Calculated properties

Tm2La5Ni2Cd (P4/mbm) by PBE => enthalpy of formation -0.2 eV/atom
MnOF (Pnma), -0.5% biaxial strain in the (100) plane by rev-vdW-DF2 => mean atomic volume 11 Å³ per atom
TiPtSiGe (Pmc2$_1$), +1.5% biaxial strain in the (001) plane by LAK => N(E) within ~0.2 eV of E$_F$ 0.481 states/eV per atom, elastic strain energy 4.105 meV/atom, mean in-plane stress (negative in compression) 2.544 GPa
NbNi$_3$ (Pm$\bar{3}$m), at 7.5 GPa by PBEsol => magnetization M 0.1 μ_B/atom